First-principles data

compound & system & method & remark & maximum H–Ge–O valence angle [degrees] \\
\hline
gaseous GeH3(OiPr)⁻ & doublet, anion of: isopropoxygermane & ωB97X-D3(BJ) & the ion is at best metastable & 164 \\